ωB97M-V/SMD//B3LYP-D4 predicts that the second transition state in the aqueous oxidation of the Si-C bond of SiF3-CH2SiH3 (a cluster model of SiC or SiCO) by H2O2 with F⁻ (3 further explicit waters, etchant at 1 mol/L, its parts already together, multistep oxidation; at this point: Si-O forms and 2 H transfers) has a WBI of the Si–C bond to the leaving group of 0.67, an intrinsic atomic orbital partial charge on the central silicon atom of 1.86 e, a charge of the departing C atom in the intrinsic atomic orbital basis of -1.11 e and a WBI(Si–O, forming) of 0.45.